First-principles data

crystal	system	theory	remark	result
the reaction CCN* → CN* + C* on Al-terminated Al3Ta(110)	-	r²SCAN+rVV10//rev-vdW-DF2	not checked against measurements	reaction energy with each species adsorbed separately 1.26 eV
In₂O₃ (cubic, Ia-3) with a substitutional Al content of 4.8×10²⁰/cm³ (1.56% of In lattice sites)	periodically repeated neutral dopants, site with 6 O neighbors and point symmetry -3, r2SCAN lattice constants of the pristine host, no SOC	LAK on r²SCAN geometries	not checked against measurements; another form is close in energy, and other methods may prefer it	number of free charge carriers in the host bands per impurity atom 0.00
gaseous CoCl2(py)	py: pyridine	r²SCAN-D4//PBE0-D3(BJ)	-	BS-doublet energy relative to the quartet state 53.9 kJ mol⁻¹
N₂O/(2×2)-O/Ir(111) with a quarter monolayer of fcc-site O	coverage 0.98 × 10¹⁴ cm⁻², molecular state	vdW-DF2	at best metastable, as a reacted form is lower in r2SCAN+rVV10	closest bonding distance of adsorbate N to surface Ir 2.12 angstrom
GaN, layered hexagonal structure, planar layers (constrained)	epitaxially strained to the (0001) plane of the wurtzite phase at -2% biaxial strain	HSE06 on r²SCAN+rVV10 geometries	not checked against measurements	valence-band edge referenced to that of the wurtzite film, with anion-site alignment -0.20 eV; conduction band offset (this phase's CBM minus the wurtzite film's, aligned on the anions) 0.22 eV
interfacial Si dangling bond with two Si and one Ge neighbours at HfO₂/SiO₂ on Si₀.₇₅Ge₀.₂₅(001) coherently strained to Si	0.4 Å into the Si0.75Ge0.25 from interface 1, the upper (001) face of Si0.75Ge0.25 against SiO2, total charge 0, reaction: Si• + H2 → Si-H + H	RPBE	one path at one site in one model; the released atom ends up bonded, not free; the same calculation in HSE06 missed its lab check	initial-state energy on the reaction path, measured from the bare neutral dangling bond and isolated H₂ 0.00 eV; E(separated products) − E(separated reactants) 1.26 eV
gas-phase dissociation IrCp(CO)(NH3)⁺ → IrCp(NH3)⁺ + CO	-	ωB97M-V//ωB97X-D3(BJ)	not checked against measurements; far from the other functionals	energy change on dissociation at 0 K 2.31 eV
freestanding monolayer h-BN with Bi substituted at the N site	-	rev-vdW-DF2	depends on the cell's size; a lower bound, as the guest's own compounds aren't counted; not checked against measurements	uncharged-defect formation energy (B-rich, μ_Bi from solid Bi) 4.32 eV; uncharged-defect formation energy (N-rich, μ_Bi from solid Bi) 6.87 eV